Calculated properties

compound; symmetry; functional; atomic volume [A^3/atom]
CoFeLaP2; I-4m2; rMS-RPBEl; 16